crystal; case; functional; remark; +1/-1 CTL relative to the In₀.₅Ga₀.₅As VBM [eV]
interstitial H near the interface of Al2O3 on As-terminated In0.5Ga0.5As(001); 1.6 Å into the In0.5Ga0.5As from interface 2, the lower As-terminated (001) face of In0.5Ga0.5As against Al2O3, bonded to 1 As at charge +1, bonded to 1 As at charge -1; HISS; "one site in one model; not converged with the cell's size; the same calculation in HSE06 missed its lab check"; 0.70